{"formula": "V on Si's site with added H near the interface of nitrided SiO2 on the polar faces of 4H-SiC", "case": "3.1 Å into the 4H-SiC from interface 1 (4H-SiC Si face (0001), SiO2 nitrided)", "xc": "r2SCAN", "remark": "one site in one model; not checked against measurements", "binding energy (positive if bound) relative to interstitial H 4.9 Å into the 4H-SiC, Fermi level at the VBM of 4H-SiC [eV]": 1.07, "energy gained by moving H from an interstitial site 4.9 Å into 4H-SiC to the bound site, EF at the gap centre of 4H-SiC [eV]": 1.38, "ΔEb (positive if bound) with respect to H_i 4.9 Å deep in the 4H-SiC, EF = E_CBM(4H-SiC) [eV]": 0.54}